formula, system, theory, remark, "largest Hirshfeld spin of one atom, on N (charge state -1) [μB]"
N_O-F complex near the a-Al2O3/a-InGaZnO4 interface, 2.5 Å into the amorphous InGaZnO4 from interface 1, HSE06 hybrid DFT, one site in one model, 0.79